4H-SiC (P63mc), Cl_C defect, 4H, C(h) site, q = -1 | HSE06 (partly with r2SCAN force constants) + T-matrix (remark: not checked against measurements; the defect's scattering is probably a little low; a charged defect's resonance can depend on the cell's size; from a small supercell, whose images affect the defect strongly) | lowest frequency of resonant phonon scattering, identified from phase shifts, sharp or broad 6.7 THz